## dinickel diphosphate (Ni$_2$P$_2$O$_7$) [C2/c]
r2SCAN+U results
density: 4.04 g/cm³
experimental value: Ni2P2O7 (β, C2/m): density 4.1698 g/cm³ (single crystal, 853 K, X-ray density, high-temperature Weissenberg X-ray)